We ran r2SCAN+rVV10 with HSE06 band edges on Pm-3m CsBr(110) on R-3m RbLuSe2(10-14) and found that its hole barrier from the film into the substrate is -1.87 eV and its electron barrier from the substrate into the film is 1.04 eV.

When R-3c TeO3(0001) deposited on P63/mmc MoTe2(0001) is calculated with r2SCAN+rVV10 with HSE06 band edges, the hole barrier from the film into the substrate is -2.87 eV and the electron barrier from the substrate into the film is -0.933 eV.

When Pna21 ZnCl2(010) on R-3m CdCl2(0001) is calculated with r2SCAN+rVV10 with HSE06 band edges, the hole barrier from the film into the substrate is 0.353 eV and the electron barrier from the substrate into the film is 1.06 eV.

We ran r2SCAN+rVV10 with HSE06 band edges on Pm-3m KMgF3(100) deposited on I41/a BaMoO4(001) and found that its hole barrier from the film into the substrate is -0.852 eV and its electron barrier from the substrate into the film is 3.42 eV.

We ran r2SCAN+rVV10 with HSE06 band edges on Fm-3m CeO2(111) deposited on P63/mmc BN(0001) and found that its hole barrier from the film into the substrate is -1.34 eV and its electron barrier from the substrate into the film is -3.38 eV.

We ran r2SCAN+rVV10 with HSE06 band edges on Fm-3m NaCl(110) on Cmce BaSiN2(010) and found that its hole barrier from the film into the substrate is -4.09 eV and its electron barrier from the substrate into the film is -1.54 eV.

When Fm-3m CaF2(111) deposited on Immm RbO(011) is calculated with r2SCAN+rVV10 with HSE06 band edges, the hole barrier from the film into the substrate is -6.68 eV and the electron barrier from the substrate into the film is -0.689 eV.

When Fm-3m SrSe(100) deposited on P21/c LaVO4(001) is calculated with r2SCAN+rVV10 with HSE06 band edges, the hole barrier from the film into the substrate is 3.25 eV and the electron barrier from the substrate into the film is 1.07 eV.

When P42/mnm FeGa3(111) deposited on Fm-3m K2S(111) is calculated with r2SCAN+rVV10 with HSE06 band edges, the hole barrier from the film into the substrate is 1.37 eV and the electron barrier from the substrate into the film is -1.06 eV.

We ran r2SCAN+rVV10 with HSE06 band edges on C2/m Ga2O3(100) deposited on C2/m Ga4GeO8(001) and found that its hole barrier from the film into the substrate is -0.176 eV and its electron barrier from the substrate into the film is -0.256 eV.

When Pnma CaZrO3(010) deposited on Cmcm Sr3Sn2O7(100) is calculated with r2SCAN+rVV10 with HSE06 band edges, the hole barrier from the film into the substrate is -0.0312 eV and the electron barrier from the substrate into the film is 1.47 eV.

When P-3m1 SnS2(0001) deposited on P213 FeSi(100) is calculated with r2SCAN+rVV10 with HSE06 band edges, the hole barrier from the film into the substrate is -0.848 eV and the electron barrier from the substrate into the film is -0.0203 eV.

We ran r2SCAN+rVV10 with HSE06 band edges on Fm-3m RbF(100) deposited on P-3m1 La2O2S(01-11) and found that its hole barrier from the film into the substrate is -4.51 eV and its electron barrier from the substrate into the film is -0.851 eV.

When P-3m1 MgBr2(0001) deposited on Pnna GeAsSe(001) is calculated with r2SCAN+rVV10 with HSE06 band edges, the hole barrier from the film into the substrate is -1.91 eV and the electron barrier from the substrate into the film is 1.27 eV.

We ran r2SCAN+rVV10 with HSE06 band edges on P63mc PbI2(0001) [4H polytype] deposited on R-3m RbLuS2(10-14), coincidence cell 2 and found that its hole barrier from the film into the substrate is -1.32 eV and its electron barrier from the substrate into the film is -2.35 eV.

When F-43m ZnS(110) deposited on Ibam SiS2(110), coincidence cell 2 is calculated with r2SCAN+rVV10 with HSE06 band edges, the hole barrier from the film into the substrate is 0.226 eV and the electron barrier from the substrate into the film is -0.246 eV.